Calculated properties

| Crystal | Symmetry | Case | Theory | Result |
|---|---|---|---|---|
| Sr2MgAl3 | Cm | - | PBEsol | average DOS within approximately ±0.4 eV of the Fermi level 0.492 states/eV per atom; arithmetic mean of the Voigt and Reuss shear moduli 26.90 GPa; Young's modulus E in the Hill approximation 66.18 GPa; ω_max(Γ) of the simulation cell 282.6 cm-1; Poisson's ratio (Hill) 0.230; polycrystalline longitudinal sound velocity 5.075 km/s |
| Ir5Ni | P4/mmm | - | PBEsol | average DOS within approximately ±0.4 eV of the Fermi level 1.097 states/eV per atom |
| Ta2WSnS8 | P3m1, no. 156 | cell parameters taken from Ta2WSnSe8 | vdW-DF-cx | average DOS within approximately ±0.4 eV of the Fermi level 0.387 states/eV per atom |
| TiCo2Al2 | I4/mmm | - | HSE06 | average DOS within approximately ±0.4 eV of the Fermi level 0.425 states/eV per atom; spin polarisation of the electronic states near the Fermi level -4.17 %; largest on-site spin moment 1.846 μB |
| Sc3Hf2ZrP6 | C2/m, no. 12 | - | r2SCAN | average DOS within approximately ±0.4 eV of the Fermi level 0.339 states/eV per atom; ω_max(Γ) of the simulation cell 362.7 cm-1; formation energy referenced to the R-3m phases of ScHfP2 and ScZrP2 -0.261 meV per atom |
| LaCo2SiGe | I4mm, no. 107 | - | HSE06 | average DOS within approximately ±0.4 eV of the Fermi level 0.292 states/eV per atom; ω_max(Γ) of the simulation cell 382.3 cm-1; formation energy referenced to the I4/mmm phases of LaCo2Ge2 and LaCo2Si2 -1.410 meV per atom |
| CdNSe2S | P-1 | - | vdW-DF-cx | average DOS within approximately ±0.4 eV of the Fermi level 0.186 states/eV per atom |
| Ti2LiSn | Cmmm | - | PBEsol | average DOS within approximately ±0.4 eV of the Fermi level 1.070 states/eV per atom; ω_max(Γ) of the simulation cell 414.8 cm-1 |
| MgZn5Te6 | P-31m | - | WC | average DOS within approximately ±0.4 eV of the Fermi level 0.356 states/eV per atom |
| In5Al2As4Bi3 | R3m | - | r2SCAN | average DOS within approximately ±0.4 eV of the Fermi level 0.069 states/eV per atom |
| Ti6Mn3TlCd2 | Cmmm, no. 65 | - | r2SCAN | average DOS within approximately ±0.4 eV of the Fermi level 0.646 states/eV per atom |
| NbAlW10 | P-1, no. 2 | - | PBEsol | average DOS within approximately ±0.4 eV of the Fermi level 0.537 states/eV per atom; arithmetic mean of the Voigt and Reuss shear moduli 129.7 GPa; Young's modulus E in the Hill approximation 337.9 GPa; Poisson's ratio (Hill) 0.302; polycrystalline longitudinal sound velocity 5.150 km/s; polycrystalline transverse sound velocity 2.742 km/s |
| Zn3Al | P-1, no. 2 | - | HSE06 | average DOS within approximately ±0.4 eV of the Fermi level 0.256 states/eV per atom |
| HfZrV2Ge2 | P4mm | - | HSE06 | average DOS within approximately ±0.4 eV of the Fermi level 0.338 states/eV per atom; ω_max(Γ) of the simulation cell 333.9 cm-1 |
| TiTa2Nb3N6 | P3m1, no. 156 | - | PBEsol | average DOS within approximately ±0.4 eV of the Fermi level 0.301 states/eV per atom; arithmetic mean of the Voigt and Reuss shear moduli 219.3 GPa; Young's modulus E in the Hill approximation 539.7 GPa; elastic stiffness coefficient c11 605.3 GPa; elastic stiffness coefficient c12 213.1 GPa; elastic stiffness coefficient c13 139.9 GPa |
| Ag2HgSnSe2Te2 | Fmm2, no. 42 | - | PBEsol | average DOS within approximately ±0.4 eV of the Fermi level 0.170 states/eV per atom; arithmetic mean of the Voigt and Reuss shear moduli 13.08 GPa; Young's modulus E in the Hill approximation 36.00 GPa; Poisson's ratio (Hill) 0.376; polycrystalline longitudinal sound velocity 3.171 km/s; polycrystalline transverse sound velocity 1.413 km/s |